First-principles data

lead titanate (P4mm), biaxially strained by +3.6% in the (100) plane, cell otherwise fixed by HSE06 => calculated Eg (direct) 3.479 eV
ZrSrN2 (R-3m) by PBE => calculated Eg (direct) 0.797 eV
tetragonal stannous fluoride, uniaxial strain ∥ [001]: +3% by LDA => calculated Eg (direct) 3.682 eV
Sn3ZrS8, free-standing 2D crystal, biaxial in-plane strain ε = -2.4% by PBEsol => calculated Eg (direct) 1.259 eV
barium aluminum tantalate (P4/mmm), +1% isotropic strain within the (100) plane by vdW-DF-C09 => calculated Eg (direct) 1.279 eV
Mo2S3Te (Imm2), +0.75% isotropic strain within the (010) plane by PBE+D3(BJ) => calculated Eg (direct) 0.588 eV
Zn2SiGeP4 (Pc), +3.6% biaxial strain in the (010) plane by HSE06@PBE => calculated Eg (direct) 1.716 eV
Sc5AlN6 (R3), on the lattice of Ga5AlN6 by LDA => calculated Eg (direct) 3.169 eV
Al4GaP5 (Imm2), uniaxial strain ∥ [010]: -0.5% by PBE0@PBE => calculated Eg (direct) 2.989 eV
boron nitride, free-standing 2D crystal, biaxial in-plane strain ε = +0.8% by HSE06 => calculated Eg (direct) 6.057 eV
Al2TeSe, free-standing 2D crystal, biaxial in-plane strain ε = +2% by LDA => calculated Eg (direct) 1.720 eV
hafnium titanate (Pmmn) by LDA => calculated Eg (direct) 2.196 eV
aluminum nitride, sheared by +2.4% between the [0001] and [11-20] axes by HSE06@PBE => calculated Eg (direct) 5.592 eV [experiment: unstrained AlN (P63mc): band gap 6.02 eV]
WMoO6 (Pmm2), +1.2% biaxial strain in the (001) plane by HSE06@PBE => calculated Eg (direct) 2.228 eV
GaSc2Y2N5 (I4/mmm) by PBEsol => calculated Eg (direct) 0.200 eV
CdZnO2 (Cmmm), on the lattice of MgZnO2 by r2SCAN => calculated Eg (direct) 0.390 eV
InGaAl2AsP2Sb (Pm) by HSE06@PBE => calculated Eg (direct) 0.942 eV
GeSi3 (Fmm2), -1% uniaxial strain along [001] by mBJ => calculated Eg (direct) 0.845 eV
SnTiCa2O6 (I4/m), in the unit cell of Sr2TiSnO6 by PBE => calculated Eg (direct) 2.362 eV
Ruddlesden-Popper HfSr2O4 (I4/mmm) by PBEsol => calculated Eg (direct) 3.726 eV
SiGe (R-3m), +2% isotropic strain within the (0001) plane by HSE06 => calculated Eg (direct) 0.719 eV
ScSbSe2Te (R3m) by PBEsol => calculated Eg (direct) 0.610 eV
aluminum monoxycarbide (P-6m2) by LDA => calculated Eg (direct) 1.872 eV
GeSi2N4 (Cc) by r2SCAN => calculated Eg (direct) 3.841 eV